First-principles data

## unsupported (011) nanosheet comprising 8 cationic layers of m-ZrO2 (P21/c), 1 H2O adsorbed on each surface per 38 Å² cell
r2SCAN on r2SCAN+rVV10 geometries results
remark: not checked against measurements; sensitive to the arrangement of H
magnitude of the difference between its faces' vacuum levels: 0.00 eV

## unsupported (-101) nanosheet comprising 8 cationic layers of m-HfO2 (P21/c), 3 HCl adsorbed on each surface per 35 Å² cell
LDA on r2SCAN+rVV10 geometries results
remark: not checked against measurements; some molecules are loosely bound and turn easily; sensitive to the arrangement of H
magnitude of the difference between its faces' vacuum levels: 0.00 eV

## unsupported (010) nanosheet comprising 6 cationic layers of m-Hf0.5Zr0.5O2 (P21/c), alternating Hf and Zr planes, 1 O replaced by NH per 27 Å² cell on each surface
r2SCAN on r2SCAN+rVV10 geometries results
remark: not checked against measurements; sensitive to the arrangement of H
magnitude of the difference between its faces' vacuum levels: 0.01 eV

## free-standing β-Ga2O3 (010) slab (C2/m phase) with 10 cation layers, 7 adsorbed HF per face per 69 Å² surface unit cell, indices based on a 12.2 × 3.0 × 5.8 Å unit cell
r2SCAN on r2SCAN+rVV10 geometries results
remark: not checked against measurements; sensitive to the arrangement of H
magnitude of the difference between its faces' vacuum levels: 0.00 eV

## isolated MgO(100) slab of 8 cation planes built from the B1 (Fm-3m) phase, (2×2) cell, NH-for-O substitution at a coverage of 2 per 35 Å² on each side
LDA on r2SCAN+rVV10 geometries results
remark: not checked against measurements; sensitive to the arrangement of H
magnitude of the difference between its faces' vacuum levels: 0.00 eV

## substrate-free ultrathin film of anatase-type TiO2 (parent space group I41/amd, (100) orientation, 8 cation layers), 2×1 surface unit cell, area 72 Å², H2O adsorbed on both sides, 7 on each
PBEsol on r2SCAN+rVV10 geometries results
remark: not checked against measurements; some molecules are loosely bound and turn easily; sensitive to the arrangement of H
magnitude of the difference between its faces' vacuum levels: 0.00 eV

## substrate-free film of 6 cation layers cut parallel to (10-10) from a wurtzite-type ZnO crystal (P63mc), 2×1 surface unit cell, area 34 Å², NH3 adsorbed on both sides, 2 on each
r2SCAN on r2SCAN+rVV10 geometries results
remark: not checked against measurements; sensitive to the arrangement of H
magnitude of the difference between its faces' vacuum levels: 0.01 eV